## Cd4MnS4Se [I-4, tetragonal]
HSE06 results
ΔEf: -0.86 eV per atom